Calculated properties

ordered W₀.₅Mo₀.₅N [P3m1, #156] by DFT (PBEsol) (remark: doubtful: the average over energy may be far from the value at the Fermi level itself, and can even change the other way) => N(E) within ~0.2 eV of E_F 0.673 states/eV per atom
PbH₄ [Cmcm, #63], lattice fixed to that of SnH₄ by DFT (PBEsol) => N(E) within ~0.2 eV of E_F 0.162 states/eV per atom
VCoSe₄ [Cmmm, #65], under 2.5 GPa pressure by DFT-LDA => N(E) within ~0.2 eV of E_F 0.758 states/eV per atom
WGeSi [I4mm, #107] by DFT (PBEsol) => N(E) within ~0.2 eV of E_F 0.175 states/eV per atom, average band velocity magnitude at E_F 4.829 10⁵ m/s
IrMoTi₂Si₄ [Pm, #6] by optB88-vdW (remark: doubtful: the average over energy may be far from the value at the Fermi level itself, and can even change the other way) => N(E) within ~0.2 eV of E_F 0.550 states/eV per atom
CSi₃ [R3m, #160], -1.2% equibiaxial strain in (0001) by GFN1-xTB (tight binding) => N(E) within ~0.2 eV of E_F 0.139 states/eV per atom, strain energy 3.203 meV/atom, half-trace of the in-plane stress tensor (compression negative) -2.443 GPa
TiZr₂HfN₄ [C2/m, #12] by SCAN => N(E) within ~0.2 eV of E_F 0.363 states/eV per atom
CoFe [R3̄m, #166] by DFT (PBE) => N(E) within ~0.2 eV of E_F 0.971 states/eV per atom, average band velocity magnitude at E_F 3.112 10⁵ m/s, spin polarisation near the Fermi level -58.12 %, highest spin magnetic moment among all atomic sites 2.382 Bohr magnetons; vs observed: Fe0.5Co0.5 (alloy): ordered moment = 2.9 μB (for Fe, neutron diffraction)
NbAgLi₂O₄ [P6̄m2, #187] by AM05 => N(E) within ~0.2 eV of E_F 0.186 states/eV per atom
PbZnPdRu [P4mm, #99], +1.6% equibiaxial strain in (001) by DFT-LDA => N(E) within ~0.2 eV of E_F 0.439 states/eV per atom, average band velocity magnitude at E_F 4.793 10⁵ m/s, strain energy 5.437 meV/atom, half-trace of the in-plane stress tensor (compression negative) 3.503 GPa
Ru4Co [R-3m], -2.4% biaxial strain in the (0001) plane by DFT (PBE) => N(E) within ~0.2 eV of E_F 1.222 states/eV per atom, spin polarisation near the Fermi level -5.29 %, highest spin magnetic moment among all atomic sites 1.327 Bohr magnetons, strain energy 34.14 meV/atom, half-trace of the in-plane stress tensor (compression negative) -18.06 GPa
Ta2H [C2/m] by r2SCAN meta-GGA => N(E) within ~0.2 eV of E_F 0.501 states/eV per atom, average band velocity magnitude at E_F 5.622 10⁵ m/s
RbZrBr3 [P63/mmc] by DFT (PBEsol) => N(E) within ~0.2 eV of E_F 0.475 states/eV per atom
RuSe2 [P63/mmc] by r2SCAN+rVV10 => N(E) within ~0.2 eV of E_F 0.854 states/eV per atom, total energy with respect to the pyrite-type structure 369.8 meV/atom
B2 AlPt [Pm3̄m, #221], -1.5% equibiaxial strain in (001) by DFT (PBE) => N(E) within ~0.2 eV of E_F 0.347 states/eV per atom, strain energy 0.728 meV/atom, half-trace of the in-plane stress tensor (compression negative) -0.141 GPa
In₂Te₃, 2D sheet, biaxial strain ε_∥ = +2% by DFT (PBE) (remark: doubtful) => N(E) within ~0.2 eV of E_F 0.394 states/eV per atom
RuNbTiHfN₄ [P2/m, #10] by r2SCAN meta-GGA => N(E) within ~0.2 eV of E_F 0.701 states/eV per atom
Bi2RuFeO6 [R3], +2% biaxial strain in the (0001) plane by r2SCAN meta-GGA (remark: doubtful: the average over energy may be far from the value at the Fermi level itself, and can even change the other way) => N(E) within ~0.2 eV of E_F 0.591 states/eV per atom
Os₂LuSi₂ [I4/mmm, #139], lattice fixed to that of LaOs₂Si₂ by DFT-LDA => N(E) within ~0.2 eV of E_F 0.637 states/eV per atom
Ti₄WC₅ [R3̄m, #166], +1% equibiaxial strain in (101̄0) by DFT (PBE) => N(E) within ~0.2 eV of E_F 0.244 states/eV per atom, strain energy 3.652 meV/atom, half-trace of the in-plane stress tensor (compression negative) 5.735 GPa
Mn₂Na₂CS [P4mm, #99] by LAK => N(E) within ~0.2 eV of E_F 0.421 states/eV per atom, spin polarisation near the Fermi level -7.74 %, highest spin magnetic moment among all atomic sites 2.060 Bohr magnetons
GeSi₂C₂Sn [Imm2, #44], +1.5% equibiaxial strain in (010) by TPSS => N(E) within ~0.2 eV of E_F 0.252 states/eV per atom
In5Te3S2 [I4/mmm], -4.5% uniaxial strain along [100], other dimensions held by PBE+D4 => N(E) within ~0.2 eV of E_F 0.385 states/eV per atom
Fe₅Y [P6/mmm, #191], -1% equibiaxial strain in (0001) by DFT (PBEsol) => N(E) within ~0.2 eV of E_F 0.872 states/eV per atom, spin polarisation near the Fermi level 4.80 %, highest spin magnetic moment among all atomic sites 1.926 Bohr magnetons, strain energy 2.412 meV/atom, half-trace of the in-plane stress tensor (compression negative) -2.874 GPa